With harmonic transition-state theory on r2SCAN+rVV10//rev-vdW-DF2, we obtain for the reaction Rh(CH2CHCH2)3* + O* → Rh(CH2CHCH2)2* + CH2CHCH2O* on Rh(111) precovered with 5.7 CO per nm² (1.57 nm² cell) (remark: the same calculation in rev-vdW-DF2 missed its lab check on clean surfaces' barriers; the barrier may be too low, as DFT didn't follow the whole path; DFT didn't follow the whole path; the slab's lower magnetic state isn't used) a 200 °C forward rate constant per site at unit coverages, log10(k/s⁻¹) of -4.4, a 300 °C forward rate constant per site at unit coverages, log10(k/s⁻¹) of -1.3, a 400 °C forward rate constant per site at unit coverages, log10(k/s⁻¹) of 0.9 and a base-10 logarithm of the per-site reverse rate constant in s⁻¹ at 300 °C and unit coverages of -15.1.
With harmonic transition-state theory on r2SCAN+rVV10//rev-vdW-DF2, we obtain for the decomposition of surface-bound CNH to surface-bound CN and hydrogen adatom on Mo(321) (remark: the same calculation in rev-vdW-DF2 missed its lab check on barriers) a log10 of the rate constant of the forward reaction in s⁻¹ at 200 °C of 4.2, a log10 of the rate constant of the forward reaction in s⁻¹ at 300 °C of 5.8, a log10 of the rate constant of the forward reaction in s⁻¹ at 400 °C of 6.9 and a base-10 logarithm of the per-site reverse rate constant in s⁻¹ at 300 °C and unit coverages of -3.7.
Calculations on the reaction Ru(EtCp)2* → Ru(EtCp)* + (EtCp)* on Ru(10-15) with harmonic transition-state theory on RPBE//rev-vdW-DF2 (remark: the reactant is unbound in this method, so this means little) yield a log10 of the rate constant of the forward reaction in s⁻¹ at 200 °C of 12.5, a log10 of the rate constant of the forward reaction in s⁻¹ at 300 °C of 12.5 and a log10 of the rate constant of the forward reaction in s⁻¹ at 400 °C of 12.5.
Calculations on the decomposition of surface-bound SiCl₂CH₃ to surface-bound SiClCH₃ and chlorine adatom on Ir(111) with harmonic transition-state theory on RPBE//rev-vdW-DF2 yield a log10 of the rate constant of the forward reaction in s⁻¹ at 200 °C of 7.4, a log10 of the rate constant of the forward reaction in s⁻¹ at 300 °C of 8.2, a log10 of the rate constant of the forward reaction in s⁻¹ at 400 °C of 8.9 and a base-10 logarithm of the per-site reverse rate constant in s⁻¹ at 300 °C and unit coverages of 6.6.